Simulation summary

PbSiP2 (R3m); PET-MAD-S 1.6 (machine-learned potential) (remark: doubtful: it includes the strain energy of another functional's geometry); formation energy: -0.01 eV atom⁻¹
hexagonal InGaSe₂ (P6̄m2, no. 187); PET-OMAD-S+D3(BJ) (machine-learned potential); formation energy: -0.45 eV atom⁻¹
orthorhombic Ga₂TeSe (Fmmm, no. 69); WC (remark: doubtful: it includes the strain energy of another functional's geometry); formation energy: -0.32 eV atom⁻¹
ZrNbN2 (R-3m); PBEsol; formation energy: -1.60 eV atom⁻¹
Sc3TiAl2O9 (P4/mmm); PBEsol; formation energy: -2.94 eV atom⁻¹
PtSi2C2Sn (P3m1); rev-vdW-DF2; formation energy: -0.06 eV atom⁻¹
tetragonal SnGeSe₂ (P4/mmm, no. 123); rSCAN; formation energy: -0.23 eV atom⁻¹
orthorhombic WGeO₄ (Pmn2₁, no. 31); PBEsol (remark: doubtful: it includes the strain energy of another functional's geometry); formation energy: -1.82 eV atom⁻¹
monoclinic HfTiGe₂ (P2₁/m, no. 11); PBEsol+D3(BJ); formation energy: -0.77 eV atom⁻¹
cubic TaRu₃ (Pm3̄m, no. 221); PBEsol; formation energy: -0.17 eV atom⁻¹
tetragonal CuI₂ (copper(II) iodide) (P4/mmm, no. 123); PET-MAD-S 1.6 (machine-learned potential) (remark: doubtful: it includes the strain energy of another functional's geometry); formation energy: -0.02 eV atom⁻¹
CaHfAg2Sn4 (P4/mmm); PET-OMAD-S (machine-learned potential); formation energy: -0.31 eV atom⁻¹
perovskite CdVO₃; revTPSS (remark: doubtful: it includes the strain energy of another functional's geometry); formation energy: -1.82 eV atom⁻¹
tetragonal Ge₄C (I4̄m2, no. 119); PET-OMat-S (machine-learned potential); formation energy: 0.42 eV atom⁻¹
BaSrHfZrO6 (P4/nmm); PBE (remark: doubtful: it includes the strain energy of another functional's geometry); formation energy: -3.32 eV atom⁻¹
trigonal Eu₂Au₁₂As₆P (P3̄, no. 147); PBE+U; formation energy: -0.18 eV atom⁻¹
AgGaSeTe (R3m); PBE+D3(BJ); formation energy: 0.00 eV atom⁻¹
SnPbGa2P2As2 (Cm); PBEsol; formation energy: -0.04 eV atom⁻¹
rhombohedral KLiNb₂S₆ (R32, no. 155); r2SCAN (remark: doubtful: it includes the strain energy of another functional's geometry); formation energy: -1.04 eV atom⁻¹
orthorhombic Fe₄Ti₄Ge₅Sn₂ (Fmm2, no. 42); PBE; formation energy: -0.29 eV atom⁻¹
tetragonal Hf₃CN₂ (I4/mmm, no. 139); MACE-MPA-0 (machine-learned potential); formation energy: -1.62 eV atom⁻¹
monoclinic TiMoAl₄ (P2/c, no. 13); MACE-MPA-0 (machine-learned potential); formation energy: -0.31 eV atom⁻¹
monoclinic TaSi₃C₄ (Cm, no. 8); PET-OMAD-S (machine-learned potential); formation energy: 0.32 eV atom⁻¹
orthorhombic PbZnSSe (Pmm2, no. 25); AM05 (remark: doubtful: it includes the strain energy of another functional's geometry); formation energy: -0.41 eV atom⁻¹